Calculated properties

crystal	symmetry	method	density of states within about 0.2 eV of the Fermi level [states/eV per atom]
Zr<sub>2</sub>TiN	P6<sub>3</sub>/mmc, no. 194	LDA	0.980